At the DFT-r2SCAN level, the 193Ir Mössbauer effect in Ti$_{3}$IrO (titanium iridium oxide) (space group I4/mcm) shows an Ir Mössbauer isomer shift with respect to iridium metal of 1.71 mm/s. At the DFT-r2SCAN level, the 193Ir Mössbauer effect in LiBaIrF$_{6}$ (lithium barium iridium fluoride) (space group P312) shows an Ir Mössbauer isomer shift with respect to iridium metal of -3.12 mm/s. According to DFT-r2SCAN, the 193Ir Mössbauer effect in La$_{2}$Rh$_{3}$Ir$_{2}$B$_{4}$ (lanthanum rhodium iridium boride) (space group Fmmm) has an Ir Mössbauer isomer shift with respect to iridium metal of 0.92 mm/s. At the DFT-r2SCAN level, the 193Ir Mössbauer effect in MgIrCuAl intermetallic (space group F-43m) shows an Ir Mössbauer isomer shift with respect to iridium metal of 0.90 mm/s and an Ir quadrupole splitting of 0.00 mm/s. According to DFT-r2SCAN, the 193Ir Mössbauer effect in NiIrCu$_{14}$ intermetallic (space group Amm2) has an Ir Mössbauer isomer shift with respect to iridium metal of 0.39 mm/s. At the DFT-r2SCAN level, the 193Ir Mössbauer effect in Mn$_{3}$Ir intermetallic (space group P4/mmm) shows an Ir Mössbauer isomer shift with respect to iridium metal of 0.20 mm/s. At the DFT-r2SCAN level, the 193Ir Mössbauer effect in MnIrCuGa intermetallic (space group F-43m) shows an Ir Mössbauer isomer shift with respect to iridium metal of 0.51 mm/s. According to DFT-r2SCAN, the 193Ir Mössbauer effect in Zr$_{2}$IrGa intermetallic (space group P2$_{1}$/m) has an Ir Mössbauer isomer shift with respect to iridium metal of 2.11 mm/s. At the DFT-r2SCAN level, the 193Ir Mössbauer effect in Sc$_{2}$IrZn intermetallic (space group P4/mmm) shows an Ir Mössbauer isomer shift with respect to iridium metal of 1.56 mm/s. According to DFT-r2SCAN, the 193Ir Mössbauer effect in AgIrVO$_{6}$ (silver iridium vanadium oxide) (space group P-31c) has an Ir Mössbauer isomer shift with respect to iridium metal of 0.39 mm/s. At the DFT-r2SCAN level, the 193Ir Mössbauer effect in Nb$_{2}$IrB$_{2}$ (niobium iridium boride) (space group Immm) shows an Ir Mössbauer isomer shift with respect to iridium metal of 1.04 mm/s. At the DFT-r2SCAN level, the 193Ir Mössbauer effect in CdIr$_{2}$Se$_{4}$ (cadmium iridium selenide) (space group Fd-3m) shows an Ir Mössbauer isomer shift with respect to iridium metal of -0.72 mm/s. At the DFT-r2SCAN level, the 193Ir Mössbauer effect in Ti$_{3}$Ir$_{2}$Ga intermetallic (space group P4/mmm) shows an Ir Mössbauer isomer shift with respect to iridium metal of 1.36 mm/s. According to DFT-r2SCAN, the 193Ir Mössbauer spectrum of Y2Ir2Al3 (space group C2/m) has an Ir Mössbauer isomer shift with respect to iridium metal of 1.11 mm/s. According to DFT-r2SCAN, the 193Ir Mössbauer spectrum of Sc2NiIr3 (space group R-3m) has an Ir Mössbauer isomer shift with respect to iridium metal of 1.31 mm/s. At the DFT-r2SCAN level, the 193Ir Mössbauer spectrum of Ca2RhIrGe2 (space group Ibam) shows an Ir Mössbauer isomer shift with respect to iridium metal of -0.28 mm/s. At the DFT-r2SCAN level, 193Ir Mössbauer spectroscopy of IrCu2AgCl8 (space group P-1, triclinic) shows an Ir Mössbauer isomer shift with respect to iridium metal of -1.47 mm/s. At the DFT-r2SCAN level, the 193Ir Mössbauer effect in Mn$_{2}$IrSi (manganese iridium silicide) (space group I-4m2) shows an Ir Mössbauer isomer shift with respect to iridium metal of 0.21 mm/s. According to DFT-r2SCAN, the 193Ir Mössbauer effect in MgNbRuIr intermetallic (space group F-43m) has an Ir Mössbauer isomer shift with respect to iridium metal of 0.89 mm/s and an Ir quadrupole splitting of 0.00 mm/s. At the DFT-r2SCAN level, the 193Ir Mössbauer spectrum of Fe2IrSi (space group F-43m) shows an Ir Mössbauer isomer shift with respect to iridium metal of 0.31 mm/s and an Ir quadrupole splitting of 0.00 mm/s. At the DFT-r2SCAN level, the 193Ir Mössbauer effect in IrAl$_{4}$Ge (iridium aluminum germanide) (space group I4$_{1}$/amd) shows an Ir Mössbauer isomer shift with respect to iridium metal of 1.20 mm/s. At the DFT-r2SCAN level, the 193Ir Mössbauer effect in Rh$_{5}$IrPt$_{4}$ intermetallic (space group P4/mmm) shows an Ir Mössbauer isomer shift with respect to iridium metal of 0.56 mm/s. According to DFT-r2SCAN, the 193Ir Mössbauer effect in EuIrAgH$_{6}$ (europium iridium silver hydride) (space group F-43m) has an Ir Mössbauer isomer shift with respect to iridium metal of 0.37 mm/s and an Ir quadrupole splitting of 0.00 mm/s. According to DFT-r2SCAN, the 193Ir Mössbauer effect in IrIn$_{8}$Bi$_{2}$ intermetallic (space group P-1) has an Ir Mössbauer isomer shift with respect to iridium metal of -0.57 mm/s. According to DFT-r2SCAN, the 193Ir Mössbauer spectrum of Sc2IrAu (space group P4/mmm) has an Ir Mössbauer isomer shift with respect to iridium metal of 1.30 mm/s. At the r2SCAN+rVV10 level, the 193Ir Mössbauer effect in BaSrIrSi (barium strontium iridium silicide) (space group R3m) shows an Ir Mössbauer isomer shift with respect to iridium metal of 1.24 mm/s. According to DFT-r2SCAN, the 193Ir Mössbauer effect in Ba$_{2}$IrAu intermetallic (space group P2$_{1}$/m) has an Ir Mössbauer isomer shift with respect to iridium metal of 2.38 mm/s. At the DFT-r2SCAN level, the 193Ir Mössbauer effect in MnNiIr$_{2}$ intermetallic (space group P4/mmm) shows an Ir Mössbauer isomer shift with respect to iridium metal of 0.73 mm/s. At the DFT-r2SCAN level, the 193Ir Mössbauer effect in Cr$_{8}$Ir intermetallic (space group I4/mmm) shows an Ir Mössbauer isomer shift with respect to iridium metal of 0.95 mm/s. At the DFT-r2SCAN level, the 193Ir Mössbauer effect in Sc$_{11}$Ir$_{4}$Al$_{9}$ intermetallic (space group Cmmm) shows an Ir Mössbauer isomer shift with respect to iridium metal of 1.73 mm/s. At the DFT-r2SCAN level, the 193Ir Mössbauer effect in Ni$_{2}$MnIrO$_{8}$ (nickel manganese iridium oxide) (space group Cmmm) shows an Ir Mössbauer isomer shift with respect to iridium metal of 0.96 mm/s. According to DFT-r2SCAN, the 193Ir Mössbauer effect in Zr$_{6}$IrPt intermetallic (space group I4/mmm) has an Ir Mössbauer isomer shift with respect to iridium metal of 1.91 mm/s.